crystal, case, method, remark, result
bare TiN(100) surface, "reaction [Cl]* + Ru(EtCp)2 → EtCp* + [Cl]Ru(EtCp) (Ru(EtCp)2 = bis(ethylcyclopentadienyl)ruthenium) at a full inhibitor layer of chlorotrimethylsilane (bound by SiMe3Cl → SiC3H9* + Cl*; 2.2 per nm²), 1.78 nm² cell, gas at 10 Pa", transition-state theory on rev-vdW-DF2//r²SCAN+rVV10, "not checked against measurements; from a constrained structure, not a true saddle; the reference layer relaxed to a lower form; with estimated vibrations", "log10 of the net rate per site in s⁻¹ at 150 °C, ignoring competing reactions -43.3; log10 of the net rate per site in s⁻¹ at 250 °C, ignoring competing reactions -34.5; log10 of the net rate per site in s⁻¹ at 350 °C, ignoring competing reactions -28.6"
amorphous SiO2 with 4.1 OH per nm², "reaction Mo(cht)(CO)3 → Mo(cht)(CO)2* + CO (Mo(cht)(CO)3 = tricarbonyl(cycloheptatriene)molybdenum) at a full inhibitor layer of butylphosphonic acid (bound by BuPO3H2 + OH* → PC4H10O3* + H2O; 3.4 per nm²), 1.45 nm² cell, gas at 10 Pa", transition-state theory on optB88-vdW//r²SCAN+rVV10, "not checked against measurements; from a constrained structure, not a true saddle; one patch of a glass that a learned potential made; the final products' energy is unknown; the slab has a lower form; with estimated vibrations", "log10 of the net rate per site in s⁻¹ at 150 °C, ignoring competing reactions -37.2; log10 of the net rate per site in s⁻¹ at 250 °C, ignoring competing reactions -30.4; log10 of the net rate per site in s⁻¹ at 350 °C, ignoring competing reactions -25.7"
amorphous Si3N4 surface with 4.3 NH2 nm⁻² and 4.3 NH nm⁻², "reaction APTES → C9H22NO3Si* + H* (by N-H scission, opening one of the surface's Si-N bonds; APTES = (3-aminopropyl)triethoxysilane), 1.16 nm² cell, gas at 10 Pa", transition-state theory on r²SCAN+rVV10, "this method missed its lab check on sticking probabilities; crowded by its periodic images; its edge-sharing tetrahedra may be unusually reactive; one patch of a glass that a learned potential made; the product can fall back, so it assumes a further step that takes 1 s; the slab has a lower form", "log10 of the net rate per site in s⁻¹ at 150 °C, ignoring competing reactions -3.0; log10 of the net rate per site in s⁻¹ at 250 °C, ignoring competing reactions -4.9; log10 of the net rate per site in s⁻¹ at 350 °C, ignoring competing reactions -6.7; log10 of the net rate per site in s⁻¹ at 450 °C, ignoring competing reactions -7.9"
a-Al2O3 with an OH site density of 7.2 sites/nm², "reaction OH* + pyrrole → NC4H4* + H2O, 1.11 nm² cell, gas at 10 Pa", transition-state theory on ωB97M-V//r²SCAN+rVV10, r2SCAN+rVV10 missed its lab check on sticking probabilities; includes a surface proton's move; one patch of a glass that a learned potential made; other bonds change too; the slab has a lower form, "log10 of the net rate per site in s⁻¹ at 150 °C, ignoring competing reactions -7.7; log10 of the net rate per site in s⁻¹ at 250 °C, ignoring competing reactions -5.6; log10 of the net rate per site in s⁻¹ at 350 °C, ignoring competing reactions -4.2; log10 of the net rate per site in s⁻¹ at 450 °C, ignoring competing reactions -3.2"
bare ruthenium(0001), "reaction [C2H5O]* + MoO2Cl2 → Cl* + [C2H5O]MoO2Cl at a full inhibitor layer of ethanol (bound by EtOH → C2H5O* + ½ H2; 5.7 per nm²), 1.57 nm² cell, gas at 10 Pa", transition-state theory on optB88-vdW//r²SCAN+rVV10, "not checked against measurements; a higher saddle may lie on the way; a lower path may exist; from a constrained structure, not a true saddle; the adsorbed precursor is ionized, so this holds only at about one per cell; the top may be a constrained point on the way into the layer; with estimated vibrations", "log10 of the net rate per site in s⁻¹ at 250 °C, ignoring competing reactions 0.5; log10 of the net rate per site in s⁻¹ at 400 °C, ignoring competing reactions 0.3; log10 of the net rate per site in s⁻¹ at 550 °C, ignoring competing reactions 0.2"
bare copper(111), "reaction SiH2I2 → SiH2I* + I* at a full inhibitor layer of butanethiol (bound by BuSH → C4H9S* + ½ H2; 6.1 per nm²), 1.48 nm² cell, gas at 10 Pa", transition-state theory on rev-vdW-DF2//r²SCAN+rVV10, "not checked against measurements; a higher saddle may lie on the way; no saddle was found; other bonds change too; the inhibitors move aside, over an unknown barrier; the product can fall back, so it assumes a further step that takes 1 s; the products lie above the transition state; with estimated vibrations", "log10 of the net rate per site in s⁻¹ at 250 °C, ignoring competing reactions -31.2; log10 of the net rate per site in s⁻¹ at 400 °C, ignoring competing reactions -27.0; log10 of the net rate per site in s⁻¹ at 550 °C, ignoring competing reactions -24.2"
bare tungsten(110), "reaction Hf(NMe2)4 → Hf(NMe2)3* + NMe2* (Hf(NMe2)4 = tetrakis(dimethylamido)hafnium) at a full inhibitor layer of butanal (bound by butanal → C4H7O* + ½ H2; 4.0 per nm²), less one molecule per cell,, 1.48 nm² cell, gas at 10 Pa", transition-state theory on rev-vdW-DF2//r²SCAN+rVV10, "not checked against measurements; the product can fall back, so it assumes a further step that takes 1 s; with estimated vibrations", "log10 of the net rate per site in s⁻¹ at 150 °C, ignoring competing reactions -9.8; log10 of the net rate per site in s⁻¹ at 250 °C, ignoring competing reactions -11.7; log10 of the net rate per site in s⁻¹ at 350 °C, ignoring competing reactions -13.0"
bare molybdenum(110), "reaction [C4H9S]* + Mo(NMe2)4 → NMe2* + [C4H9S]Mo(NMe2)3 (Mo(NMe2)4 = tetrakis(dimethylamido)molybdenum) at a full inhibitor layer of butanethiol (bound by BuSH → C4H9S* + ½ H2; 5.9 per nm²), 1.54 nm² cell, gas at 10 Pa", transition-state theory on r²SCAN+rVV10, "not checked against measurements; an inhibitor lifts off the surface, over an unknown barrier; from a constrained structure, not a true saddle; the final products' energy is unknown; with estimated vibrations", "log10 of the net rate per site in s⁻¹ at 150 °C, ignoring competing reactions -83.5; log10 of the net rate per site in s⁻¹ at 250 °C, ignoring competing reactions -68.6; log10 of the net rate per site in s⁻¹ at 350 °C, ignoring competing reactions -58.4"
"amorphous WO3 with 4.1 OH per nm² (a model of tungsten's native oxide), carrying the product of O-H* + MoO2Cl2 → O-MoO2Cl* + HCl", "reaction MoO2Cl* + H2 → MoHOCl(OH)*, 1.46 nm² cell, gas at 10 Pa", transition-state theory on rev-vdW-DF2//r²SCAN+rVV10, "not checked against measurements; one patch of a glass that a learned potential made; the precursor's own reaction is doubtful; the product can fall back, so it assumes a further step that takes 1 s; with estimated vibrations", "log10 of the net rate per site in s⁻¹ at 150 °C, ignoring competing reactions -19.7; log10 of the net rate per site in s⁻¹ at 250 °C, ignoring competing reactions -18.1; log10 of the net rate per site in s⁻¹ at 350 °C, ignoring competing reactions -17.1; log10 of the net rate per site in s⁻¹ at 450 °C, ignoring competing reactions -16.3"
amorphous Ta2O5 with 4.7 OH per nm², "reaction [C6H5N]H* + MoO2Cl2 → [C6H5N]MoOCl2(OH)* at a full inhibitor layer of aniline (bound by aniline + OH* → C6H6N* + H2O; 3.9 per nm²), 1.27 nm² cell, gas at 10 Pa", transition-state theory on HSE06-D3(BJ)//r²SCAN+rVV10, "not checked against measurements; one patch of a glass that a learned potential made; the product can fall back, so it assumes a further step that takes 1 s; the slab has a lower form; with estimated vibrations", "log10 of the net rate per site in s⁻¹ at 250 °C, ignoring competing reactions -18.6; log10 of the net rate per site in s⁻¹ at 400 °C, ignoring competing reactions -17.8; log10 of the net rate per site in s⁻¹ at 550 °C, ignoring competing reactions -17.3"
amorphous HfO2 with 6.7 OH per nm², "reaction O-H* + MoO2Cl2 → O-MoO2Cl* + HCl at a full inhibitor layer of ethanol (bound by EtOH + OH* → C2H5O* + H2O; 5.9 per nm²), 1.19 nm² cell, gas at 10 Pa", transition-state theory on r²SCAN+rVV10, "not checked against measurements; a surface atom is drawn up, over an unknown barrier; from a constrained structure, not a true saddle; one patch of a glass that a learned potential made; the separated products may be too high; the true top may be higher; with estimated vibrations", "log10 of the net rate per site in s⁻¹ at 250 °C, ignoring competing reactions -5.6; log10 of the net rate per site in s⁻¹ at 400 °C, ignoring competing reactions -4.5; log10 of the net rate per site in s⁻¹ at 550 °C, ignoring competing reactions -3.8"
Si(110):H with one Si–H bond per top-layer atom, "reaction Si-H* + SiHCl3 → Si-Cl* + SiH2Cl2, 1.25 nm² cell, gas at 10 Pa", transition-state theory on optB88-vdW//r²SCAN+rVV10, r2SCAN+rVV10 missed its lab check on sticking probabilities, "log10 of the net rate per site in s⁻¹ at 150 °C, ignoring competing reactions -17.8; log10 of the net rate per site in s⁻¹ at 250 °C, ignoring competing reactions -14.4; log10 of the net rate per site in s⁻¹ at 350 °C, ignoring competing reactions -12.1; log10 of the net rate per site in s⁻¹ at 450 °C, ignoring competing reactions -10.4"
bare platinum(111), "reaction [C5H6O2]H* + Hf(NMe2)4 → [C5H6O2]Hf(NMe2)3* + HNMe2 (Hf(NMe2)4 = tetrakis(dimethylamido)hafnium) at a full inhibitor layer of acetylacetone (enol) (bound by Hacac → C5H7O2* + ½ H2; 2.4 per nm²), 1.67 nm² cell, gas at 10 Pa", transition-state theory on optB88-vdW//r²SCAN+rVV10, not checked against measurements; with estimated vibrations, "log10 of the net rate per site in s⁻¹ at 150 °C, ignoring competing reactions 4.1; log10 of the net rate per site in s⁻¹ at 250 °C, ignoring competing reactions 2.9; log10 of the net rate per site in s⁻¹ at 350 °C, ignoring competing reactions 1.5"
bare cobalt(0001), "reaction Ru(tmm)(CO)3 → C7H5O3Ru* + H* (by C-H scission; Ru(tmm)(CO)3 = tricarbonyl(trimethylenemethane)ruthenium) at a full inhibitor layer of bis(dimethylamino)dimethylsilane (bound by SiMe2(NMe2)2 → SiC6H17N2* + ½ H2; 0.7 per nm²), 1.47 nm² cell, gas at 10 Pa", transition-state theory on r²SCAN+rVV10, not checked against measurements; assumes that the H is carried off; with estimated vibrations, "log10 of the net rate per site in s⁻¹ at 150 °C, ignoring competing reactions 4.2; log10 of the net rate per site in s⁻¹ at 250 °C, ignoring competing reactions 4.2; log10 of the net rate per site in s⁻¹ at 350 °C, ignoring competing reactions 4.1"
"AlN(0001) with every outermost Al atom capped, 75% by NH2 and 25% by NH3", "reaction N-H* + Ru(tmm)(CO)3 → N-Ru(CO)3(tmm·H)* (with one of the surface's NH2 pulled off it and onto the Ru in the product's settled form, so that the unit has no bond to the surface; Ru(tmm)(CO)3 = tricarbonyl(trimethylenemethane)ruthenium), 1.00 nm² cell, gas at 10 Pa", transition-state theory on r²SCAN+rVV10, "this method missed its lab check on sticking probabilities; a lower path may exist; a product has no bond to the surface, and might desorb; other bonds change too; the polar slab has an unscreened field; the product can fall back, so it assumes a further step that takes 1 s; with estimated vibrations", "log10 of the net rate per site in s⁻¹ at 150 °C, ignoring competing reactions -30.4; log10 of the net rate per site in s⁻¹ at 250 °C, ignoring competing reactions -27.0; log10 of the net rate per site in s⁻¹ at 350 °C, ignoring competing reactions -24.7; log10 of the net rate per site in s⁻¹ at 450 °C, ignoring competing reactions -23.1"
"hydroxylated monoclinic ZrO2(-111), with 4.5 bridging OH per nm²", "reaction O-H* + Hf(NMe2)4 → O-Hf(NMe2)3* + HNMe2 (Hf(NMe2)4 = tetrakis(dimethylamido)hafnium) at a full inhibitor layer of butanal (bound by butanal + H* → C4H9O*; 3.0 per nm²), less one molecule per cell,, 1.33 nm² cell, gas at 10 Pa", transition-state theory on r²SCAN+rVV10, not checked against measurements; an unconfirmed saddle; the separated products may be too high; with estimated vibrations, "log10 of the net rate per site in s⁻¹ at 150 °C, ignoring competing reactions 4.1; log10 of the net rate per site in s⁻¹ at 250 °C, ignoring competing reactions 4.1; log10 of the net rate per site in s⁻¹ at 350 °C, ignoring competing reactions 3.9"
Cu2O(100) with 5.6 bridging OH per 100 Å² (model for the native oxide on copper), "reaction Hf(NMe2)4 → Hf(NMe2)3* + NMe2* (Hf(NMe2)4 = tetrakis(dimethylamido)hafnium) at a full inhibitor layer of bis(dimethylamino)dimethylsilane (bound by SiMe2(NMe2)2 + H* → SiC4H12N* + C2H7N; 1.4 per nm²), 1.43 nm² cell, gas at 10 Pa", transition-state theory on r²SCAN+rVV10, "not checked against measurements; from a constrained structure, not a true saddle; in the adsorbed product the ligand only bridges to the surface; the product can fall back, so it assumes a further step that takes 1 s; with estimated vibrations", "log10 of the net rate per site in s⁻¹ at 150 °C, ignoring competing reactions -27.2; log10 of the net rate per site in s⁻¹ at 250 °C, ignoring competing reactions -25.6; log10 of the net rate per site in s⁻¹ at 350 °C, ignoring competing reactions -24.4"
4H-SiC(0001) surface with each outermost Si atom capped by a single H, "reaction Si-H* + aniline → Si-NHPh* + H2, 0.98 nm² cell, gas at 10 Pa", transition-state theory on r²SCAN+rVV10, this method missed its lab check on sticking probabilities; on the hexagonally stacked one of this polytype's two terraces, "log10 of the net rate per site in s⁻¹ at 150 °C, ignoring competing reactions -19.6; log10 of the net rate per site in s⁻¹ at 250 °C, ignoring competing reactions -16.1; log10 of the net rate per site in s⁻¹ at 350 °C, ignoring competing reactions -13.6; log10 of the net rate per site in s⁻¹ at 450 °C, ignoring competing reactions -11.8"